DFT results

r2SCAN+rVV10 gives hexagonal La2O3(0001) with 11.6 HCl nm⁻² adsorbed on the initially clean surface (1.20 nm² cell) (remark: a rebuilt layer, which a real surface needn't reach) a mean net atomic charge (Bader) of added H with 1 O neighbours of 0.57 e and a mean H-O bond distance for added H coordinated to 1 O of 0.971 angstrom.